First-principles data

## Ca2Pt4Ga3Al in P-4m2
r2SCAN meta-GGA results
interband ε2 (3 eV): 6.4
interband ε2 (5 eV): 5.9

## intermetallic VMnAl in I4mm
r2SCAN meta-GGA results
interband ε2 (0.5 eV): 56
interband ε2 (0.75 eV): 18
interband ε2 (1 eV): 13
interband ε2 (1.25 eV): 21
interband ε2 (1.5 eV): 26
interband ε2 (2 eV): 24

## intermetallic PtCd4 in Im-3m
r2SCAN meta-GGA results
interband ε2 (0.5 eV): 4.7
interband ε2 (0.75 eV): 1.9
interband ε2 (1 eV): 8.7
interband ε2 (1.25 eV): 40
interband ε2 (1.5 eV): 68
interband ε2 (2 eV): 26

## ScVB3 (scandium vanadium boride) in Cmcm
r2SCAN meta-GGA results
interband ε2 (3 eV): 16
interband ε2 (5 eV): 7.9

## intermetallic YbPdSn2 in Cmcm
r2SCAN meta-GGA results
interband ε2 (0.5 eV): 78
interband ε2 (0.75 eV): 48
interband ε2 (1 eV): 27
interband ε2 (1.25 eV): 22
interband ε2 (1.5 eV): 20
interband ε2 (2 eV): 18

## Sc2ZrRh3Ge3 in Amm2
r2SCAN meta-GGA results
interband ε2 (3 eV): 17
interband ε2 (5 eV): 8.8

## SrCa2Ge4 (strontium calcium germanide) in Immm
r2SCAN meta-GGA results
interband ε2 (0.5 eV): 17
interband ε2 (0.75 eV): 20
interband ε2 (1 eV): 15
interband ε2 (1.25 eV): 11
interband ε2 (1.5 eV): 9.2
interband ε2 (2 eV): 8.6

## intermetallic Mg3Pt2Ga in Ibam
r2SCAN meta-GGA results
interband ε2 (0.5 eV): 79
interband ε2 (0.75 eV): 60
interband ε2 (1 eV): 42
interband ε2 (1.25 eV): 32
interband ε2 (1.5 eV): 24
interband ε2 (2 eV): 15

## intermetallic Zr6WGa2 in P-62m
r2SCAN meta-GGA results
interband ε2 (3 eV): 14
interband ε2 (5 eV): 9.4

## Tl2Po5 in C2/m
r2SCAN+rVV10 results
interband ε2 (0.5 eV): 48
interband ε2 (0.75 eV): 20
interband ε2 (1 eV): 15
interband ε2 (1.25 eV): 17
interband ε2 (1.5 eV): 21
interband ε2 (2 eV): 22

## YHf2Cu4Si4 (yttrium hafnium copper silicide) in Immm
r2SCAN meta-GGA results
interband ε2 (0.5 eV): 37
interband ε2 (0.75 eV): 25
interband ε2 (1 eV): 19
interband ε2 (1.25 eV): 19
interband ε2 (1.5 eV): 19
interband ε2 (2 eV): 24

## CsCuZrTeS2 in Cmcm
r2SCAN+rVV10 results
interband ε2 (3 eV): 4.5
interband ε2 (5 eV): 5.5

## CaRhSn in P4/nmm
r2SCAN meta-GGA results
interband ε2 (0.5 eV): 18
interband ε2 (0.75 eV): 20
interband ε2 (1 eV): 21
interband ε2 (1.25 eV): 20
interband ε2 (1.5 eV): 18
interband ε2 (2 eV): 15

## Nb2RhZn in Pmmm
r2SCAN meta-GGA results
interband ε2 (3 eV): 20
interband ε2 (5 eV): 10

## Fe12As5 (iron arsenide) in R32
r2SCAN meta-GGA results
interband ε2 (0.5 eV): 80
interband ε2 (0.75 eV): 63
interband ε2 (1 eV): 45
interband ε2 (1.25 eV): 39
interband ε2 (1.5 eV): 31
interband ε2 (2 eV): 20

## intermetallic La3RuAu2 in Cmmm
r2SCAN meta-GGA results
interband ε2 (0.5 eV): 85
interband ε2 (0.75 eV): 45
interband ε2 (1 eV): 23
interband ε2 (1.25 eV): 18
interband ε2 (1.5 eV): 19
interband ε2 (2 eV): 21

## intermetallic LaRuGa4 in Pmma
r2SCAN meta-GGA results
interband ε2 (3 eV): 16
interband ε2 (5 eV): 11

## FeRuP (iron ruthenium phosphide) in P4/nmm
r2SCAN meta-GGA results
interband ε2 (0.5 eV): 21
interband ε2 (0.75 eV): 37
interband ε2 (1 eV): 38
interband ε2 (1.25 eV): 38
interband ε2 (1.5 eV): 33
interband ε2 (2 eV): 30

## intermetallic CaY3Mg8 in P3m1
r2SCAN meta-GGA results
interband ε2 (0.5 eV): 118
interband ε2 (0.75 eV): 63
interband ε2 (1 eV): 38
interband ε2 (1.25 eV): 21
interband ε2 (1.5 eV): 11
interband ε2 (2 eV): 7.3

## intermetallic SrY2In3 in P4/mmm
r2SCAN meta-GGA results
interband ε2 (3 eV): 9.8
interband ε2 (5 eV): 4.5

## intermetallic ZnSn in P63/mmc
r2SCAN meta-GGA results
interband ε2 (0.5 eV): 104
interband ε2 (0.75 eV): 82
interband ε2 (1 eV): 91
interband ε2 (1.25 eV): 39
interband ε2 (1.5 eV): 23
interband ε2 (2 eV): 14

## intermetallic Ti2Ni2Ga in Immm
r2SCAN meta-GGA results
interband ε2 (3 eV): 17
interband ε2 (5 eV): 9.2

## intermetallic Pd2AuAl2 in P4/mbm
r2SCAN meta-GGA results
interband ε2 (0.5 eV): 43
interband ε2 (0.75 eV): 27
interband ε2 (1 eV): 24
interband ε2 (1.25 eV): 20
interband ε2 (1.5 eV): 19
interband ε2 (2 eV): 12

## intermetallic NbVW in Cmme
r2SCAN meta-GGA results
interband ε2 (0.5 eV): 98
interband ε2 (0.75 eV): 60
interband ε2 (1 eV): 45
interband ε2 (1.25 eV): 31
interband ε2 (1.5 eV): 27
interband ε2 (2 eV): 26